RPBE on rescaled r2SCAN geometries run on cubic Mo [Im-3m], F–vacancy complex, F at a site neighboring 5 Mo (remark: not checked against measurements) finished: vacancy trapping energy of interstitial fluorine neglecting zero-point energy (positive when trapping is favorable) = 3.33 eV, energy released when the vacancy captures an interstitial F atom (positive if exothermic, with r²SCAN zero-point correction) = 3.38 eV
r2SCAN+rVV10 run on hydrogen-covered silicon (001)-2×1 surface containing rebonded SB steps, reaction PH3(g) + H* → PH2* + H2(g) (exchange with a surface group; the two bonds swap partners) at a surface Si atom that is rebonded to a step, 4.73 nm² supercell finished: product-state bond length of the newly formed P–Si bond = 2.27 Å
scalar-relativistic Hartree-Fock run on an isolated pair of neutral P and Te atoms, lowest electronic state found, head-on collision, by centre-of-mass energy (remark: not checked against measurements) finished: closest-approach distance at 1000 eV = 0.571 Å, closest-approach distance at 3000 eV = 0.3834 Å
RPBE + transition-state theory with r2SCAN vibrations run on silicon adatom on the mixed hafnium–silicon termination of FeB-type HfSi(110), ideal, unreconstructed surface (remark: the same calculation in r2SCAN missed its lab check on pure metals' adatoms; another, rearranged cut of this plane is lower; this ideal face wouldn't be stable in equilibrium) finished: log10 of the defect diffusivity perpendicular to [001] in cm²/s at 300 °C = -13.0
rev-vdW-DF2 on r2SCAN+rVV10 geometries run on glassy CaMgSi2O6, reaction Si-O + H2O → Si-OH + H-O of one molecule with one Si-O bond, at a representative 1.62 Å Si–O bond, with the attacked Si coordinated by 4 O, and the leaving O by 1 Si and 2 Ca at 94° and 108° to that bond (remark: not checked against measurements; a learned potential made the glass; other bonds change too; the search is unsure in glasses with a metal) finished: insertion energy of the intact molecule from the gas phase to a site beside the bond in the empty glass = 0.30 eV
r2SCAN+rVV10 run on a rearranged form of fluorinated wurtzite ZnO(10-10), with F, after adsorbing 0.7 HF per nm², 1.34 nm² cell (remark: a rebuilt layer, which a real surface needn't reach; from a provisional projection) finished: arithmetic mean of the H-O ICOHP over added H atoms bonded to 1 O = -9.40 eV, mean ICOBI per H–O bond, added H with 1 O neighbours = 0.80
LAK on r2SCAN geometries run on In-Zn-O in the amorphous phase (In:Zn at. ratio 1:5), In atom (bonded to 6 O; 3.44 Å from the defect) at interstitial H (charge -1; as a hydroxyl; nearest metals Zn at 2.3 Å, Zn at 2.3 Å, Zn at 2.6 Å, Zn at 2.7 Å and Zn at 2.9 Å) (remark: such values missed their lab check, which had only other elements; a learned potential made the glass; it may ionize in a larger cell; metals trap two of the electrons, and in HSE06 such forms are almost never as stable as charge +1) finished: ¹¹⁵In NMR quadrupolar coupling parameter C_Q = 214 MHz
HSE06 on r2SCAN geometries run on amorphous InGaZnO4 with a low mass density of 4.75 g cm⁻³, Zn atom (bonded to 4 O; 3.01 Å from the defect) at an O vacancy holding two H (charge 0; as two H on metals; the missing O was bonded to 1 In and 3 Zn; nearest metals Zn at 1.9 Å, In at 2.0 Å, Zn at 2.1 Å, Zn at 2.9 Å and Zn at 3.1 Å) (remark: such values missed their lab check; a learned potential made the glass) finished: QCC C_Q for Zn-67 = 9.2 MHz
HSE06 on r2SCAN geometries run on amorphous In-Ga-Zn-O (In:Ga:Zn = 1:1:2), Ga atom (bonded to 4 O; 3.07 Å from the defect) at interstitial H (charge -1; as a hydroxyl; nearest metals Zn at 2.3 Å, In at 2.5 Å, In at 2.8 Å, Zn at 2.8 Å and Ga at 3.1 Å) (remark: such values missed their lab check; a learned potential made the glass; it may ionize in a larger cell; metals trap two of the electrons, and in HSE06 such forms are almost never as stable as charge +1; includes a lasting rearrangement of the glass; the sign means little, as η is near 1) finished: ⁷¹Ga quadrupole coupling constant (C_Q) = 10.0 MHz
r2SCAN ΔSCF run on anatase O2Ti [I41/amd], Bi substituting for Ti (Bi_Ti), charge +1, atom: O with 2 Ti at 1.93 to 2.01 Å and 1 Bi at 2.05 Å, 2.0 Å from the defect (remark: such values missed their lab check) finished: O 1s binding energy shift with respect to the pristine bulk = 0.37 eV, initial-state term of ΔEB(O 1s) (defective minus perfect crystal) = 0.35 eV, final-state relaxation contribution to the O 1s BE shift from the perfect-lattice value = 0.02 eV
LAK + a Boltzmann-Landauer line model run on polycrystalline CsCl-type RuAl interconnect line with 1 nm of nonconducting liner, trench twice as deep as wide, 295 K, diffuse walls, no grain boundaries (remark: not checked against measurements; some of the line model's inputs missed their lab checks) finished: R/L (w_trench = 12 nm) = 523 Ω/μm
r2SCAN ΔSCF run on HfZrO4 [Pc], F on O's site next to N on O's site, polar orthorhombic phase, Hf and Zr in alternate (001) planes, charge -2, on the O site with 2 Zr at 2.04 to 2.16 Å and 1 Hf at 2.13 Å and the O site with 2 Hf at 2.12 to 2.24 Å and 2 Zr at 2.15 to 2.26 Å, atom: N with 2 Zr at 2.12 to 2.13 Å, 2 Hf at 2.12 to 2.16 Å and 3 O at 2.59 to 2.69 Å, part of the defect (remark: such values missed their lab check) finished: N 1s BE shift referenced to the nitrogen-on-oxygen defect with charge -1 = -0.02 eV, initial-state N 1s binding-energy shift with respect to the N_O defect with charge -1 = 0.04 eV, core-hole screening contribution to the N 1s binding-energy shift with respect to substitutional N_O with charge -1 = -0.06 eV